{"formula": "gaseous SnCl3(hfac)⁺", "case": "doublet, cation of: trichloro(hexafluoroacetylacetonato)tin", "xc": "ωB97X-D3(BJ)", "maximum Cl–Sn–O valence angle [deg]": 161, "oxygen–tin–oxygen angle [deg]": 70}